The neutral calcium self-interstitial in Ca6VO8 in I4/mmm (simulation box of 30 atoms) was studied in HSE06, where its M_tot per cell equals 4 μ_B and its maximum local spin moment equals 1.860 μ_B.

NiPt (001) in I41/amd (film 5.7 angstroms in thickness) was studied in PBEsol, where its total magnetic moment per atom equals 0.44 Bohr magnetons per atom.